Computed values

At the LDA level, HfCu2Zn (space group Fm-3m, cubic) shows a bulk modulus of 162 GPa.
According to PET-OMAD-S (machine-learned potential), AgCu (space group P4/mmm, tetragonal) has a bulk modulus of 131 GPa.
According to PET-OMat-S (machine-learned potential), BaPtGa2 (space group R-3m, rhombohedral) has a bulk modulus of 56 GPa.
At the HSE06 level, MgSc2CSn (space group P4/mmm, tetragonal) shows a bulk modulus of 100 GPa.
According to PBEsol, MgTe (space group F-43m) has a bulk modulus of 37 GPa.
According to PBEsol, MgCdHg2S4 (space group I-42m) has a bulk modulus of 60 GPa.
According to PET-OMAD-S (machine-learned potential), Y3ZrSn2 (space group P-4m2) has a bulk modulus of 64 GPa.
At the HSE06 level, Sn6SiC (space group P3m1) shows a bulk modulus of 55 GPa.
According to PBEsol, CsRbCd2P2 (space group P-3m1, trigonal) has a bulk modulus of 32 GPa.
According to SevenNet-l3i5 (machine-learned potential), CaRu2SiGe (space group I4mm, tetragonal) has a bulk modulus of 116 GPa.
According to PET-MAD-S 1.6 (machine-learned potential), Sr4Li3AgAs4 (space group Imm2) has a bulk modulus of 45 GPa.
According to HSE06, NiAg3 (space group P4/mmm, tetragonal) has a bulk modulus of 105 GPa.
At the PET-MAD-S 1.6 (machine-learned potential) level, Cd4SSeTe2 (space group R3m) shows a bulk modulus of 44 GPa.
According to PET-OMAD-S (machine-learned potential), SrAgPd2Ga (space group I-4m2) has a bulk modulus of 81 GPa.
According to SevenNet-l3i5 (machine-learned potential), Hf2CS (space group R-3m, rhombohedral) has a bulk modulus of 164 GPa.
At the PBEsol level, Mo2W5 (space group R-3m, rhombohedral) shows a bulk modulus of 310 GPa.
At the PBEsol level, NbRu3Si4 (space group R3, rhombohedral) shows a bulk modulus of 221 GPa.
According to MACE-MPA-0 (machine-learned potential), Mg2NbCu3 (space group P4/mmm) has a bulk modulus of 82 GPa.
According to PET-MAD-S 1.6 (machine-learned potential), ZrNb2W3 (space group P4/mmm, tetragonal) has a bulk modulus of 162 GPa.
At the PBEsol level, Ti2VIr2CuGa2 (space group P-4m2) shows a bulk modulus of 201 GPa.
According to MACE-MPA-0 (machine-learned potential), LaZnGaAl2 (space group Imm2, orthorhombic) has a bulk modulus of 73 GPa.
According to PBEsol, Cs2NaInI4 (space group P2/m, monoclinic) has a bulk modulus of 13 GPa.
At the PBEsol level, CaAl2P2 (space group R-3m) shows a bulk modulus of 71 GPa.
At the PET-OMAD-S (machine-learned potential) level, Ga3Al2P4Sb (space group R3m) shows a bulk modulus of 72 GPa.